DFT results

Task: estimate the DFT-r2SCAN result for HfTiAuCu in P4mm.
Answer: density of electronic states g(E) within roughly 0.4 eV on either side of the Fermi level 0.518 states/eV per atom

Q: What does GFN1-xTB (tight binding) give for N replacing C (site 1 of 3) in Ge₂Si₃C₃ in Pm (1 in every 12 substituted)?
A: The density of electronic states g(E) within roughly 0.4 eV on either side of the Fermi level is 0.193 states/eV per atom.

Task: estimate the DFT-HSE06 result for YNbO₄ in P2/c.
Answer: theoretical widest DOS gap near the Fermi level EF 5.055 eV and theoretical electronic gap between occupied and empty levels 5.055 eV
Measurements on YNbO4 (C2/c) find an optical gap of 4.4 eV (luminescence excitation spectrum).

Q: What does r²SCAN+SOC give for the (110) surface of ZrPtZn2 in F-43m (8.9 Å film)?
A: The density of electronic states g(E) within roughly 0.2 eV on either side of the Fermi level is 0.686 states/eV per atom.

Q: What does mBEEF give for Cl substituting for I (1-fold site) in AgTl2I3 in R-3 (1 in 18) (remark: doubtful: it includes the strain energy of another functional's geometry)?
A: The ΔE_sub is -0.51 eV.

Q: What does DFT-PBEsol give for Cl replacing S (next to 1 Ta and 2 V) in Ta₂WVS₈ in Pmm2 (1 in every 16 substituted)?
A: The density of electronic states g(E) within roughly 0.4 eV on either side of the Fermi level is 0.509 states/eV per atom, the DOS spin polarization near EF is -5.31 %, the total magnetic moment per cell is 1.053 μB and the largest single-site spin moment (m_max) is 0.492 μB.

Task: estimate the DFT-HSE06 result for the (010) surface of GdF3 in Pnma (3.5 Å film).
Answer: theoretical E_gap 8.85 eV
As measured, GdF3 (Pnma) has a band gap of 11.0 eV (film).

Q: What does DFT-HSE06 give for Ta₃Mo₅(100) surface in I4/mmm (slab thickness = 11.2 Å)?
A: The work function is 4.64 eV.

Task: estimate the HSE06+D3(BJ) result for TaNb₅C₃Se₆ in Cm.
Answer: theoretical E_gap 0.00 eV

Task: estimate the DFT-PBEsol result for the (11-20) surface of Au2AgInSb in P3m1 (6.4 Å film) (remark: doubtful).
Answer: density of electronic states g(E) within roughly 0.2 eV on either side of the Fermi level 0.369 states/eV per atom

Task: estimate the SevenNet-l3i5 (machine-learned potential) result for neutral antisite In on the Rh sublattice in RhIn₆ in P4/mmm (Rh-rich environment, 28 atoms per supercell) (remark: doubtful: it relaxed to a cell whose proportions differ from the given one's by over 8%).
Answer: E_f 1.77 eV

Task: estimate the HISS result for Hf₂Au₃Cu(110) surface in P4mm (slab thickness = 7.4 Å).
Answer: theoretical E_gap 0.00 eV

Q: What does DFT (LDA) give for Zn replacing Ca in Li₂CaMgCl₆ in R3 (1 in every 4 substituted) (remark: doubtful: it includes the strain energy of another functional's geometry)?
A: The ΔE_sub is 4.28 eV.

Task: estimate the DFT-HSE06 result for Pd₄Cu₃Ga₂(10-10) surface in P-3m1 (slab thickness = 3.6 Å) (remark: doubtful).
Answer: density of electronic states g(E) within roughly 0.2 eV on either side of the Fermi level 0.208 states/eV per atom

Q: What does DFT-r2SCAN give for In replacing Zn in BaAuZn₂Si in I4mm (1 in every 10 substituted)?
A: The density of electronic states g(E) within roughly 0.4 eV on either side of the Fermi level is 0.358 states/eV per atom.

Task: estimate the DFT-r2SCAN result for the neutral N self-interstitial in Sr₃MnN₃ in Cmcm (28-atom supercell).
Answer: maximum atomic displacement in the host lattice 0.437 Å